DFT results

compound; space group; system; functional; result
bismuth aluminum oxide Bi2Al4O9; Pbam; -0.75% biaxial strain in the (001) plane; PBEsol; "d_max from O to its first coordination shell 2.168 Å; out-of-plane strain ε_⊥ for the (001) orientation 0.407 %"
GeSiO4; C2; +2.4% uniaxial strain along [100]; PBE; "d_max from O to its first coordination shell 1.771 Å; mean ε_trans -0.387 %"
cotunnite HfO2; Pnma; -; PBE; d_max from O to its first coordination shell 2.272 Å
hafnium niobium oxide HfNb3O8; Immm; +1.2% biaxial strain in the (010) plane; r2SCAN; "d_max from O to its first coordination shell 2.171 Å; out-of-plane strain ε_⊥ for the (010) orientation -0.606 %"
Pb2ZrHfO6; Pmm2; -1.6% uniaxial strain along [001]; PBE; "d_max from O to its first coordination shell 2.118 Å; mean ε_trans 0.450 %"
GeSiN2O; Cm; +2% uniaxial strain along [010]; PBE; "d_max from O to its first coordination shell 1.782 Å; mean ε_trans -0.475 %"
Sr2OCl2; Cmmm; at 3 GPa; r2SCAN; "d_max from O to its first coordination shell 2.382 Å; volume change -5.941 %"
bismuth gallium oxide BiGaO3; C2/m; +0.8% uniaxial strain along [001]; PBE; "d_max from O to its first coordination shell 2.136 Å; mean ε_trans -0.203 %"
barium strontium lead oxide BaSrPb2O6; Imm2; -; PBEsol; d_max from O to its first coordination shell 2.194 Å
HfZr2NbO8; Pmm2; +2.4% biaxial strain in the (001) plane; PBE; "d_max from O to its first coordination shell 2.100 Å; out-of-plane strain ε_⊥ for the (001) orientation -0.950 %"
La2FeCoO6; P-1; -; PBEsol; d_max from O to its first coordination shell 1.966 Å
W2O3S3; Cmm2; at 2 GPa; rev-vdW-DF2; "d_max from O to its first coordination shell 1.889 Å; volume change -12.29 %"